Calculated properties

| crystal | space group | case | functional | lowest optical phonon at the zone centre (negative if imaginary) [cm⁻¹] |
|---|---|---|---|---|
| Ba2HfSe4 | I4/mmm | biaxial ε∥ = +1%, (001) plane | DFT (PBEsol) | -27.16 |
| Mo2Nb5V | C2 | -3% strain applied along the [100] axis | DFT (PBEsol) | 155.1 |
| ordered Mg0.8Zn0.2S | R3m | - | DFT (PBEsol) | 43.40 |
| BaCu3O4 | Cmmm | +4.5% uniaxial strain along [001], other dimensions held | DFT (r2SCAN) | 94.42 |